crystal  system  method  remark  initial-state O 1s binding-energy shift (relative to its element's mean in the defect-free film) [eV]  initial-state O 1s binding-energy shift (relative to the same atom without the defect) [eV]
non-crystalline InGaZnO<sub>4</sub> formed by cooling at 3 kelvin per picosecond  O atom (bonded to 3 Ga; 3.99 Å from the defect) at interstitial H (charge +1; as a hydroxyl; nearest metals Ga at 2.5 Å, Ga at 2.6 Å, In at 2.6 Å, In at 2.7 Å and In at 2.7 Å)  DFT-r2SCAN  not checked against measurements; a learned potential made the glass; without the cell's charged background, about 0.2 eV higher per unit of positive charge; with the core hole its sign may differ  0.41  0.07